Calculated properties

C1 W1 in P-6m2, no. 187, vacancy-assisted Os migration, on C's site, paired with a vacancy of C by r2SCAN meta-GGA => Bader atomic charge of osmium in the transition-state configuration -0.98 e, μ(Os) at the transition state 0.01 Bohr magnetons, relaxation volume at the saddle point 16.8 Å^3, d_min(Os-C) at the TS 2.19 angstrom, d_min(Os-W) at the TS 2.32 angstrom